Computed values

[DFT (r2SCAN)] Ru₄TaNb₃C₆ in P1: average bond length from Nb to its 5 closest atoms = 2.236 angstrom
[hybrid DFT (HSE06)] Ta₂NbVO₁₀ in Pm: average bond length from Nb to its 5 closest atoms = 1.915 angstrom, average bond length from V to its 5 closest atoms = 1.798 angstrom